First-principles data

C$_{3}$I$_{3}$N$_{3}$ (R$\bar{3}$c, #167) by r2SCAN+rVV10 => electron effective mass m* 1.19 m_e
Mg$_{7}$CdS$_{6}$Se$_{2}$ (P3m1, #156), +2% biaxial strain in the (0001) plane by HSE06 => calculated band gap E$_{g}$ 3.4 eV
Sn$_{4}$Cu$_{4}$Pt$_{3}$NiSc$_{4}$ (P$\bar{4}$3m, #215), +1% biaxial strain in the (001) plane by PBEsol => volume 16 Å³ per atom
YFeGa (P4/nmm) by MS0 (remark: doubtful: the cells may be in different spin or electronic states, so their differences needn't come from the stated change) => near-Fermi-level density of states (DOS, window half-width ≈ 0.2 eV) 0.493 states/eV per atom
SnPd$_{2}$Lu$_{2}$Li$_{2}$Si (R3m, #160) by PET-OMat-S (machine-learned potential) => K$_{0}$ 93 GPa
Co2Ni3 (Immm) by PET-OMat-S (machine-learned potential) (remark: without LO-TO splitting) => highest-frequency Γ mode without LO–TO splitting 263 cm-1
Ba3CaSi2O9 (P-3m1) by r2SCAN => ΔE$_{f}$ -2.8 eV atom⁻¹
GeAl$_{2}$S$_{4}$ (C2/m, #12) by PET-MAD-S 1.6 (machine-learned potential) (remark: without LO-TO splitting) => highest-frequency Γ mode without LO–TO splitting 425 cm-1
W$_{2}$Ni$_{2}$Si$_{3}$Ge (P4mm, #99) by PBEsol => near-Fermi-level density of states (DOS, window half-width ≈ 0.2 eV) 0.745 states/eV per atom
Cu$_{2}$BaSi (R3m, #160) by MACE-MPA-0 (machine-learned potential) => K$_{0}$ 47 GPa
CoRu$_{3}$WSi$_{5}$ (P4mm, #99), +1.2% biaxial strain in the (001) plane by PET-OMat-S (machine-learned potential) => E$_{strained}$ − E$_{unstrained}$ 4.545 meV per atom, average in-plane stress (tensile positive) 4.758 GPa
Al$_{4}$Co$_{5}$ (I4/mmm, #139), -3% biaxial strain in the (001) plane by r2SCAN => near-Fermi-level density of states (DOS, window half-width ≈ 0.2 eV) 0.736 states/eV per atom, near-E$_{F}$ spin polarization -44.06 %, largest local magnetic moment (spin contribution) 1.235 Bohr magnetons
CrTiAs$_{2}$ (Pmc2$_{1}$, #26) by r2SCAN+SOC => net magnetization 0.7 μ_B/atom
SnCo$_{2}$Fe (P4/mmm, #123) by LDA => near-Fermi-level density of states (DOS, window half-width ≈ 0.2 eV) 1.049 states/eV per atom, mean Fermi speed 2.200 10⁵ m/s, near-E$_{F}$ spin polarization -63.13 %, largest local magnetic moment (spin contribution) 2.667 Bohr magnetons
SnY$_{2}$ (P4/nmm, #129) by r2SCAN => c$_{33}$ 143.1 GPa, c$_{44}$ 38.43 GPa, ν$_{H}$ 0.231, polycrystalline P-wave velocity 4.473 km s⁻¹, polycrystalline shear wave velocity 2.646 km s⁻¹, Debye temperature from elastic wave velocities 283.4 K
IrV$_{7}$ (I4/mmm, #139) by PBEsol => c$_{33}$ 368.5 GPa, c$_{44}$ 65.35 GPa, ν$_{H}$ 0.341, polycrystalline P-wave velocity 6.187 km s⁻¹, polycrystalline shear wave velocity 3.039 km s⁻¹, Debye temperature from elastic wave velocities 432.9 K